First-principles data

crystal	symmetry	method	mean atomic volume [Å³/atom]
Rh₄CsGeSiAs	P4/nmm	r²SCAN	20.6